Computed values

- La2Ir3AuAs4 [P-4m2, tetragonal]: DFT-r2SCAN lanthanum 5d density of states at the Fermi energy per eV per lanthanum atom 0.39, lanthanum 4f density of states at the Fermi energy per eV per lanthanum atom 0.11, iridium 5d density of states at the Fermi energy per eV per iridium atom 0.65, gold 5d density of states at the Fermi energy per eV per gold atom 0.16, arsenic 4s density of states at the Fermi energy per eV per arsenic atom 0.054, arsenic 4p density of states at the Fermi energy per eV per arsenic atom 0.27
- Ca3Ni2As4 [C2/m]: DFT-r2SCAN calcium 3d density of states at the Fermi energy per eV per calcium atom 0.18, nickel 3d density of states at the Fermi energy per eV per nickel atom 0.67, arsenic 4s density of states at the Fermi energy per eV per arsenic atom 0.020, arsenic 4p density of states at the Fermi energy per eV per arsenic atom 0.35
- NiPd2Sb6 [P-31m, trigonal]: DFT-r2SCAN nickel 3d density of states at the Fermi energy per eV per nickel atom 0.42, palladium 4d density of states at the Fermi energy per eV per palladium atom 0.19, antimony 5s density of states at the Fermi energy per eV per antimony atom 0.055, antimony 5p density of states at the Fermi energy per eV per antimony atom 0.34
- Sc6P3TeS2 [C2/m, monoclinic]: DFT-r2SCAN scandium 3d density of states at the Fermi energy per eV per scandium atom 0.65, phosphorus 3p density of states at the Fermi energy per eV per phosphorus atom 0.056, tellurium 5s density of states at the Fermi energy per eV per tellurium atom 0.003, tellurium 5p density of states at the Fermi energy per eV per tellurium atom 0.088, sulfur 3p density of states at the Fermi energy per eV per sulfur atom 0.061
- HfVCo [Amm2, orthorhombic]: DFT-r2SCAN hafnium 5d density of states at the Fermi energy per eV per hafnium atom 0.49, vanadium 3d density of states at the Fermi energy per eV per vanadium atom 0.81, cobalt 3d density of states at the Fermi energy per eV per cobalt atom 0.60
- BaTeSe3 [P21/c, monoclinic]: r2SCAN+rVV10 barium 5d density of states at the Fermi energy per eV per barium atom 0.035, tellurium 5s density of states at the Fermi energy per eV per tellurium atom 0.011, tellurium 5p density of states at the Fermi energy per eV per tellurium atom 0.33, selenium 4p density of states at the Fermi energy per eV per selenium atom 0.14
- Cr3CP [Cmcm, orthorhombic]: DFT-r2SCAN chromium 3d density of states at the Fermi energy per eV per chromium atom 0.33, carbon 2p density of states at the Fermi energy per eV per carbon atom 0.053, phosphorus 3p density of states at the Fermi energy per eV per phosphorus atom 0.054
- Ba2GaSn2 [Amm2, orthorhombic]: DFT-r2SCAN barium 5d density of states at the Fermi energy per eV per barium atom 0.35, gallium 4s density of states at the Fermi energy per eV per gallium atom 0.044, gallium 4p density of states at the Fermi energy per eV per gallium atom 0.43, tin 5s density of states at the Fermi energy per eV per tin atom 0.050, tin 5p density of states at the Fermi energy per eV per tin atom 0.39
- Ca4Au3Ga [Pmm2, orthorhombic]: DFT-r2SCAN calcium 3d density of states at the Fermi energy per eV per calcium atom 0.51, gold 5d density of states at the Fermi energy per eV per gold atom 0.051, gallium 4s density of states at the Fermi energy per eV per gallium atom 0.028, gallium 4p density of states at the Fermi energy per eV per gallium atom 1.21
- Mg5Au2Zn [Pbam, orthorhombic]: DFT-r2SCAN gold 5d density of states at the Fermi energy per eV per gold atom 0.035, zinc 3d density of states at the Fermi energy per eV per zinc atom 0.004
- TaNbNiPd [P4mm, tetragonal]: DFT-r2SCAN tantalum 5d density of states at the Fermi energy per eV per tantalum atom 0.51, niobium 4d density of states at the Fermi energy per eV per niobium atom 0.73, nickel 3d density of states at the Fermi energy per eV per nickel atom 0.25, palladium 4d density of states at the Fermi energy per eV per palladium atom 0.16
- Sr2AuIn [P4/mmm, tetragonal]: DFT-r2SCAN strontium 4d density of states at the Fermi energy per eV per strontium atom 0.62, gold 5d density of states at the Fermi energy per eV per gold atom 0.055, indium 5s density of states at the Fermi energy per eV per indium atom 0.043, indium 5p density of states at the Fermi energy per eV per indium atom 0.85
- MgPd6Ga5 [Cmmm, orthorhombic]: DFT-r2SCAN palladium 4d density of states at the Fermi energy per eV per palladium atom 0.23, gallium 4s density of states at the Fermi energy per eV per gallium atom 0.094, gallium 4p density of states at the Fermi energy per eV per gallium atom 0.33
- BaMgAg2 [R-3m]: DFT-r2SCAN barium 5d density of states at the Fermi energy per eV per barium atom 0.84, silver 4d density of states at the Fermi energy per eV per silver atom 0.028
- LaY3Pd2 [Pmc21, orthorhombic]: DFT-r2SCAN lanthanum 5d density of states at the Fermi energy per eV per lanthanum atom 1.19, lanthanum 4f density of states at the Fermi energy per eV per lanthanum atom 0.096, yttrium 4d density of states at the Fermi energy per eV per yttrium atom 1.01, palladium 4d density of states at the Fermi energy per eV per palladium atom 0.15
- inverse Heusler Mn2NiIn: DFT-r2SCAN manganese 3d density of states at the Fermi energy per eV per manganese atom 0.43, nickel 3d density of states at the Fermi energy per eV per nickel atom 0.45, indium 5s density of states at the Fermi energy per eV per indium atom 0.034, indium 5p density of states at the Fermi energy per eV per indium atom 0.32
- Pd5InSn [P4/mmm, tetragonal]: DFT-r2SCAN palladium 4d density of states at the Fermi energy per eV per palladium atom 0.16, indium 5s density of states at the Fermi energy per eV per indium atom 0.14, indium 5p density of states at the Fermi energy per eV per indium atom 0.18, tin 5s density of states at the Fermi energy per eV per tin atom 0.044, tin 5p density of states at the Fermi energy per eV per tin atom 0.40
- La2BC2 [C2/m, monoclinic]: DFT-r2SCAN lanthanum 5d density of states at the Fermi energy per eV per lanthanum atom 0.44, lanthanum 4f density of states at the Fermi energy per eV per lanthanum atom 0.075, boron 2p density of states at the Fermi energy per eV per boron atom 0.11, carbon 2p density of states at the Fermi energy per eV per carbon atom 0.090
- V12NiSn3 [Pmmm, orthorhombic]: DFT-r2SCAN vanadium 3d density of states at the Fermi energy per eV per vanadium atom 1.00, nickel 3d density of states at the Fermi energy per eV per nickel atom 0.79, tin 5s density of states at the Fermi energy per eV per tin atom 0.013, tin 5p density of states at the Fermi energy per eV per tin atom 0.17
- La2Re3B7 [Pcca, orthorhombic]: DFT-r2SCAN lanthanum 5d density of states at the Fermi energy per eV per lanthanum atom 0.16, lanthanum 4f density of states at the Fermi energy per eV per lanthanum atom 0.068, rhenium 5d density of states at the Fermi energy per eV per rhenium atom 0.56, boron 2p density of states at the Fermi energy per eV per boron atom 0.082
- RaNb5O8 [P4/m, tetragonal]: DFT-r2SCAN radium 6d density of states at the Fermi energy per eV per radium atom 0.018, niobium 4d density of states at the Fermi energy per eV per niobium atom 0.31, oxygen 2p density of states at the Fermi energy per eV per oxygen atom 0.035
- Sc4In [I4/m, tetragonal]: DFT-r2SCAN scandium 3d density of states at the Fermi energy per eV per scandium atom 0.77, indium 5s density of states at the Fermi energy per eV per indium atom 0.007, indium 5p density of states at the Fermi energy per eV per indium atom 0.22
- BaScMgSn2 [I-4m2]: DFT-r2SCAN barium 5d density of states at the Fermi energy per eV per barium atom 0.69, scandium 3d density of states at the Fermi energy per eV per scandium atom 1.25, tin 5s density of states at the Fermi energy per eV per tin atom 0.066, tin 5p density of states at the Fermi energy per eV per tin atom 0.49
- LaFeRuGe2 [I-4m2, tetragonal]: DFT-r2SCAN lanthanum 5d density of states at the Fermi energy per eV per lanthanum atom 0.47, lanthanum 4f density of states at the Fermi energy per eV per lanthanum atom 0.062, iron 3d density of states at the Fermi energy per eV per iron atom 0.91, ruthenium 4d density of states at the Fermi energy per eV per ruthenium atom 0.62, germanium 4s density of states at the Fermi energy per eV per germanium atom 0.015, germanium 4p density of states at the Fermi energy per eV per germanium atom 0.14
- Ti4PSe5 [C2/m]: DFT-r2SCAN titanium 3d density of states at the Fermi energy per eV per titanium atom 0.89, phosphorus 3p density of states at the Fermi energy per eV per phosphorus atom 0.029, selenium 4p density of states at the Fermi energy per eV per selenium atom 0.16
- Pu2CuSi2 [C2/m]: DFT-r2SCAN plutonium 6d density of states at the Fermi energy per eV per plutonium atom 0.26, plutonium 5f density of states at the Fermi energy per eV per plutonium atom 1.22, copper 3d density of states at the Fermi energy per eV per copper atom 0.063, silicon 3p density of states at the Fermi energy per eV per silicon atom 0.15
- Sc3Ru2Ga [P4/mmm, tetragonal]: DFT-r2SCAN scandium 3d density of states at the Fermi energy per eV per scandium atom 0.47, ruthenium 4d density of states at the Fermi energy per eV per ruthenium atom 0.29, gallium 4s density of states at the Fermi energy per eV per gallium atom 0.022, gallium 4p density of states at the Fermi energy per eV per gallium atom 0.34
- SrHg4F12 [Im-3, cubic]: DFT-r2SCAN strontium 4d density of states at the Fermi energy per eV per strontium atom 0.006, mercury 5d density of states at the Fermi energy per eV per mercury atom 0.48, fluorine 2p density of states at the Fermi energy per eV per fluorine atom 0.29
- L12 Pu3Ga: DFT-r2SCAN plutonium 6d density of states at the Fermi energy per eV per plutonium atom 0.26, plutonium 5f density of states at the Fermi energy per eV per plutonium atom 0.44, gallium 4s density of states at the Fermi energy per eV per gallium atom 0.004, gallium 4p density of states at the Fermi energy per eV per gallium atom 0.23
- SbTeSe3 [P21/m, monoclinic]: r2SCAN+rVV10 antimony 5s density of states at the Fermi energy per eV per antimony atom 0.003, antimony 5p density of states at the Fermi energy per eV per antimony atom 0.004, tellurium 5s density of states at the Fermi energy per eV per tellurium atom 0.017, tellurium 5p density of states at the Fermi energy per eV per tellurium atom 0.18, selenium 4p density of states at the Fermi energy per eV per selenium atom 0.059
- Ca5Mg19Si12 [P-62m]: DFT-r2SCAN calcium 3d density of states at the Fermi energy per eV per calcium atom 0.078, silicon 3p density of states at the Fermi energy per eV per silicon atom 0.17
- La4YS5 [I4/m, tetragonal]: DFT-r2SCAN lanthanum 5d density of states at the Fermi energy per eV per lanthanum atom 0.82, lanthanum 4f density of states at the Fermi energy per eV per lanthanum atom 0.21, yttrium 4d density of states at the Fermi energy per eV per yttrium atom 0.77, sulfur 3p density of states at the Fermi energy per eV per sulfur atom 0.065